{"formula": "(-111)-oriented monoclinic HfO2 after surface hydroxylation (2.3 × 10¹⁴ terminal and 2.3 × 10¹⁴ bridging OH groups/cm²)", "case": "surface O atom (bonded to 2 H and Hf; donating an H bond to O; 0.1 Å above the adsorbate-free surface's top heavy atom) beside reacted SF4 (split into F3S (on O) and F (on Hf)), coverage 0.76 per nm²", "xc": "PBEsol ΔSCF on r2SCAN+rVV10 geometries", "remark": "its lab check passed, but had no case like this; other products may be lower", "BE(O 1s) relative to E_vac of the surface prior to adsorption (single-line experimental calibration) [eV]": 538.80, "O 1s binding energy shift relative to the substrate peak [eV]": 3.45}
{"formula": "Si(110) surface whose outermost atoms are each bonded to one terminal H", "case": "ordered monolayer of the alkene C14H28 (Si-H* + R-CH=CH2 → Si-CH2CH2R*, R = dodecyl), 4.79 molecules per nm², 2 per cell", "xc": "rev-vdW-DF2", "remark": "not checked against measurements", "reaction energy per molecule relative to the uncoated surface and gas-phase molecules (negative = favorable) [eV]": -2.27, "areal reaction energy ΔE/A (uncoated surface and gas as reference, ΔE < 0 favorable) [eV/nm²]": -10.9}
{"formula": "near-interfacial V_O defect containing 2 added F atoms, m-HfO2(001) on a-SiO2", "case": "0.7 Å into the monoclinic HfO2 from interface 1", "xc": "HSE", "remark": "one site in one model; includes a wider rearrangement of the stack; not checked against measurements", "binding energy (positive if bound) relative to 2 separate atoms of interstitial F 3.4 Å into the monoclinic HfO2 (Fermi level at the VBM of monoclinic HfO2) [eV]": 7.33}
{"formula": "O-doped AlP (F-43m, 3.8×10²⁰ cm⁻³, 1.56% of P sites substituted)", "case": "periodic array of neutral dopants, at the undoped r2SCAN lattice, site symmetry 3m, no spin-orbit coupling", "xc": "LAK on r2SCAN geometries", "remark": "not checked against measurements", "magnetic moment per dopant atom [μ_B]": 1, "O magnetic moment [μ_B]": 0.07, "spin magnetic moment on the atoms coordinating O [μ_B]": 0.19}
{"formula": "substitutional Zn on an Al site near the amorphous Al2O3/amorphous InGaZnO4 interface", "case": "0.9 Å into the amorphous Al2O3 from interface 1, at a site bonded to 4 O", "xc": "TASK", "remark": "one site in one model; includes a wider rearrangement of the stack; involves a charge at which the stack's own anions bond to each other; not converged with the cell's size; the same calculation in HSE06 missed its lab check", "effective electron correlation energy, U_eff, of the defect in charge state 0 [eV]": 0.32}
{"formula": "adsorbate-free Rh(111)", "case": "C atom (bonded to 3 H and C; one of 3 alike) of intact adsorbed dicobalt hexacarbonyl tert-butylacetylene, coverage 1.01 per nm²", "xc": "r2SCAN on r2SCAN+rVV10 geometries", "remark": "partly dissociated, with a bond stretched by over 18%; at best metastable, as a reacted form is lower; a charge-transfer final state, so the main line may lie higher", "net Bader charge of the core-ionized carbon atom, core-hole charge included [e]": -1.10, "Bader electrons gained by the adsorbate upon core-hole creation (overestimates the charge transfer)": 0.80}
{"formula": "a-In-Zn-O (cation ratio In:Zn = 2:1)", "case": "O atom (bonded to 3 In at 2.11 to 2.20 Å), defect-free, quenched sample 4", "xc": "r2SCAN with semicore states", "remark": "such values missed their lab check; a learned potential made the glass", "oxygen-17 quadrupolar coupling C_Q [MHz]": -1.70}
{"formula": "TiCl3(ads) → TiCl2(ads) + Cl(ads) on Ti5Si3(0001) with mixed Si/Ti termination", "xc": "rev-vdW-DF2", "remark": "this method missed its lab check; the program warned about an electronic state", "forward barrier Ea,fwd, referenced to the adsorbed reactant [eV]": 0.37}
{"formula": "fluorinated (010)-oriented beta-phase Ga2O3, fluorine areal density 11.6×10¹⁴ cm⁻²", "case": "ligand transfer F* + SnCl4 → Cl* + SnFCl3, which hands Cl to a top Ga atom (originally bonded to 3 F and 2 O), 1.37 nm² cell", "xc": "ωB97M-V//r2SCAN+rVV10", "remark": "not checked against measurements; the surface is metastable, as it has a lower form", "energy of the most stable bound state found, relative to the separated reactants [eV]": -1.80, "energy change from the most tightly bound state found to the separated products [eV]": 1.77}
{"formula": "zinc-blende gallium(III) arsenide", "sg": "No. 216", "case": "Zn_Ga-As_Ga complex, charge +1, atom: Ga with 4 As at 2.44 to 2.50 Å, 4.1 Å from the defect", "xc": "PBEsol ΔSCF on r2SCAN geometries", "remark": "such values missed their lab check, which had only other elements; one k-point can split like atoms by about 0.3 eV", "Ga 2p BE shift vs. pristine crystal [eV]": 0.32}
{"formula": "aluminum nitride (AlN)", "sg": "No. 186", "case": "Ge_Al at a perfect a-type screw dislocation in the basal plane, Burgers vector 1/3⟨11-20⟩, line along ⟨11-20⟩, core structure: shuffle set, in the middle of a six-membered ring, one defect per 12.4 Å of line", "xc": "r²SCAN", "remark": "this method missed its lab check in Si", "defect–dislocation binding energy for q = +1, positive for attraction [eV]": 0.13, "defect–dislocation binding energy for q = 0, positive for attraction [eV]": 1.56, "defect–dislocation binding energy for q = -1, positive for attraction [eV]": 2.18}
{"formula": "H/Si0.5Ge0.5(100)-(2×1) with two H per dimer, one on each atom", "case": "surface Si atom (bonded to Si and 2 Ge, and to Ti of the adsorbate; 0.1 Å above the adsorbate-free surface's top heavy atom) beside the adsorbed product of the step Si-H* + Ti(NMe2)4 → Si-Ti(NMe2)3* + HNMe2, coverage 0.82 per nm²", "xc": "r2SCAN+rVV10", "remark": "one random arrangement of the alloy; the product may have lower forms", "interatomic distance between bonded Si atoms [Å]": 2.39, "Si-Ge bond length (min) [Å]": 2.43, "largest bond length d(Si–Ge) [Å]": 2.47, "surface–adsorbate Si–Ti bond length [Å]": 2.68}
{"formula": "reaction Ir(EtCp)(cod)* → Ir(EtCp)* + cod* on Ir(111) precovered with 3.7 CO per nm²", "case": "1.61 nm² cell, cod: 1,5-cyclooctadiene", "xc": "harmonic transition-state theory on r2SCAN+rVV10//rev-vdW-DF2", "remark": "the same calculation in rev-vdW-DF2 missed its lab check on clean surfaces' barriers; the barrier may be too high, as the path starts above the reactants' lowest state; a lower path, on which other bonds change too, may exist; DFT didn't follow the whole path; may be too fast, as any rise to the separated fragments isn't counted", "log10 kf(200 °C) in s⁻¹": -4.9, "log10 kf(300 °C) in s⁻¹": -1.7, "log10 kf(400 °C) in s⁻¹": 0.6, "log₁₀ of the reaction probability per gas-surface collision at 300 °C, without blocking by the layer": -4.2}
{"formula": "IrO2", "sg": "P42/mnm", "case": "N migration by the interstitial mechanism, at rest N takes a site of O and pushes that atom out", "xc": "PBEsol + harmonic transition-state theory on rescaled r2SCAN geometries and vibrations", "remark": "not checked against measurements; most of the impurity would be trapped at vacancies, so a measured diffusivity would be lower", "log₁₀[D(100 °C)/(m² s⁻¹)]": -37.4, "log₁₀[D(400 °C)/(m² s⁻¹)]": -23.4, "log₁₀[D(800 °C)/(m² s⁻¹)]": -16.8, "activation energy for diffusion from the Arrhenius slope at 400 °C [eV]": 2.34, "log10 of the diffusion pre-exponential factor D0 (m²/s) at 400 °C": -5.9}
{"formula": "platinum dialuminide (PtAl2)", "sg": "No. 225", "case": "Ge diffusion by exchange with a vacancy, on Al's site, paired with a vacancy of Al", "xc": "PBEsol on r2SCAN geometries", "remark": "not checked against measurements; activation energies built on it missed their lab check", "Em (3D) [eV]": 1.20, "energy of the highest solute–vacancy exchange transition state above the lowest-energy solute–vacancy pair [eV]": 1.20}
{"formula": "a single O adatom on Ta(100)", "xc": "r2SCAN+rVV10", "remark": "not checked against measurements", "adatom adsorption energy, E_ads = E(slab+atom) − E(slab) − E(atom) [eV]": -7.899}